Within PBEsol, ordered AlP₀.₅As₀.₂₅Sb₀.₂₅ (Amm2) (-1.5% equibiaxial strain in (001)) is found to have a strain energy E_s of 3.643 meV atom⁻¹ and an average in-plane stress (σ_xx + σ_yy)/2 (tensile > 0) of -1.707 GPa.
Pt5In (P-62m) (+0.8% biaxial strain in the (0001) plane) was studied in PET-OMat-S (machine-learned potential), where its strain energy E_s equals 1.862 meV atom⁻¹ and its average in-plane stress (σ_xx + σ_yy)/2 (tensile > 0) equals 2.349 GPa.
NaBiHf₂O₆ (Imm2) (uniaxial [001] strain of -2%) was studied in vdW-DF3-opt1, where its strain energy E_s equals 3.232 meV atom⁻¹ and its uniaxial stress (tension positive) equals -3.820 GPa.
Within rVV10, bismuthinite (Bi₂S₃) (uniaxial [001] strain of -2.4%) is found to have a strain energy E_s of 2.482 meV atom⁻¹ and a uniaxial stress (tension positive) of -1.279 GPa.